Calculated properties

According to HSE06//r2SCAN+rVV10, the removal of one surface atom as SiF(g) on Si(111), with one OH on each top Si atom, after replacing 7.8 OH per nm² by F (1.15 nm² cell) (remark: not checked against measurements; an upper bound) has a ΔE_rem (minimum over sites found, any ligands supplied by the surface) of 6.03 eV.
According to r2SCAN+rVV10, the removal of one surface atom as SiCl(g) on 7.5 HCl nm⁻² on initially bare 4H-SiC(11-20) (surface area of 1.07 nm² per cell) (remark: not checked against measurements; an upper bound) has a ΔE_rem (minimum over sites found, any ligands supplied by the surface) of 8.71 eV.
At the r2SCAN+rVV10 level, the removal of one surface atom as HfF4(g) on fluorinated m-HfO2(001), 7.6 bridging F nm⁻², after an uptake of 3.8 HF nm⁻² (surface area of 1.05 nm² per cell) (remark: not checked against measurements; an upper bound; the starting surface has a lower form) shows a ΔE_rem (minimum over sites found, any ligands supplied by the surface) of 5.80 eV.
According to RPBE//r2SCAN+rVV10, the removal of one surface atom as H2O(g) on wurtzite ZnO(10-10) slab with 11.9 hydrogen atoms adsorbed per square nanometer of its initially bare face (surface area of 1.34 nm² per cell) (remark: not checked against measurements; a rebuilt layer, which a real surface needn't reach; an upper bound) has a ΔE_rem (minimum over sites found, any ligands supplied by the surface) of 1.25 eV.
According to rev-vdW-DF2//r2SCAN+rVV10, the removal of one surface atom as CF(g) on initially bare diamond(100), with symmetric dimers (2×1), after adsorbing 7.9 HF per nm² (1.01 nm² cell) (remark: not checked against measurements; an upper bound; r2SCAN+rVV10's magnetism here may be an artefact) has a ΔE_rem (minimum over sites found, any ligands supplied by the surface) of 9.14 eV.
According to RPBE//r2SCAN+rVV10, the removal of one surface atom as Au(g) on initially bare Au(100), after adsorbing 0.7 I per nm² (1.34 nm² cell) (remark: not checked against measurements; an upper bound) has a ΔE_rem (minimum over sites found, any ligands supplied by the surface) of 2.69 eV.
At the r2SCAN+rVV10 level, the removal of one surface atom as NH3(g) on GaN(10-10) with all top-layer Ga capped by one F and all top-layer N by one H, plus 6.1 adsorbed HF per nm² (surface area of 0.99 nm² per cell) (remark: not checked against measurements; a rebuilt layer, which a real surface needn't reach; an upper bound) shows a ΔE_rem (minimum over sites found, any ligands supplied by the surface) of 1.51 eV.
According to r2SCAN+rVV10, the removal of one surface atom as Zr(g) on ZrN(100), initially unterminated, after 2.4 N/nm² were exchanged for 2 O each (surface area of 0.84 nm² per cell) (remark: not checked against measurements; a rebuilt layer, which a real surface needn't reach; an upper bound) has a ΔE_rem (minimum over sites found, any ligands supplied by the surface) of 7.79 eV.
According to RPBE//r2SCAN+rVV10, the removal of one surface atom as TaO2(g) on initially unpassivated cubic TaN(100) with oxygen adsorbed to an areal density of 15.6 atoms/nm² (surface area of 0.77 nm² per cell) (remark: not checked against measurements; a rebuilt layer, which a real surface needn't reach; an upper bound; r2SCAN+rVV10's magnetism here may be an artefact; the slab may be too thin; the starting surface has a lower form) has a ΔE_rem (minimum over sites found, any ligands supplied by the surface) of 5.73 eV.
According to r2SCAN+rVV10, the removal of one surface atom as InBr3(g) on initially bare InP(110), after adsorbing 10.9 Br per nm² (1.47 nm² cell) (remark: not checked against measurements; a rebuilt layer, which a real surface needn't reach; an upper bound) has a ΔE_rem (minimum over sites found, any ligands supplied by the surface) of 2.30 eV.
At the HSE06//r2SCAN+rVV10 level, the removal of one surface atom as GeHCl2(g) on Ge(110)-H surface (one H on each top Ge atom) at an adsorbed HCl coverage of 4.4 per nm² (surface area of 1.36 nm² per cell) (remark: not checked against measurements; a rebuilt layer, which a real surface needn't reach; an upper bound) shows a ΔE_rem (minimum over sites found, any ligands supplied by the surface) of 2.39 eV.
According to r2SCAN+rVV10, the removal of one surface atom as H2O(g) on initially bare amorphous InGaZnO4, after adsorbing 3.4 HF per nm² (1.16 nm² cell) (remark: not checked against measurements; a rebuilt layer, which a real surface needn't reach; an upper bound; one patch of a glass that a learned potential made) has a ΔE_rem (minimum over sites found, any ligands supplied by the surface) of 2.30 eV.
According to r2SCAN+rVV10, the removal of one surface atom as LaF3(g) on La2O3(0001) (hexagonal), starting from the bare surface, with 5.8 O per square nanometre exchanged for 2 F apiece (surface area of 1.20 nm² per cell) (remark: not checked against measurements; a rebuilt layer, which a real surface needn't reach; an upper bound; the slab may be too thin) has a ΔE_rem (minimum over sites found, any ligands supplied by the surface) of 7.60 eV.
According to r2SCAN+rVV10, the removal of one surface atom as AsO(g) on initially bare GaAs(110), after adsorbing 0.7 O per nm² (1.35 nm² cell) (remark: not checked against measurements; a rebuilt layer, which a real surface needn't reach; an upper bound) has a ΔE_rem (minimum over sites found, any ligands supplied by the surface) of 4.68 eV.